{"compound": "low-density a-InGaZnO4 (ρ = 5.53 g/cm³)", "system": "Ga atom (neighbours O at 1.87, 1.92, 1.96 and 2.01 Å; nearest metal Zn at 2.76 Å; 2.02 Å from the defect) with the most spin in its sphere at an O vacancy with one H 2.6 Å away (charge 0; as H on metal; the missing O was bonded to 1 Ga and 3 Zn; the metals nearest to the vacant site are Ga at 2.0 Å, Zn at 2.3 Å, Zn at 2.6 Å, Zn at 2.8 Å and Zn at 3.3 Å)", "method": "HSE06 on r2SCAN geometries", "remark": "a learned potential made the glass; the structure isn't a minimum in HSE06; it may ionize in a larger cell; this form is never the stable one in HSE06", "s-channel spin population in the atom's projector augmented-wave sphere [electrons]": 0.077, "p-projected spin density integrated over the atomic PAW sphere [electrons]": 0.060, "spin-up minus spin-down d occupation in the atom's PAW sphere [electrons]": 0.010}